Q: What does PBE give for GeSc2SeTe3 (Imm2, #44) (uniaxially strained by +3% along [001], zero transverse strain) (remark: doubtful: the gap is so narrow that the bands may be crossed or inverted)?
A: The calculated lowest direct bandgap is 0.278 eV.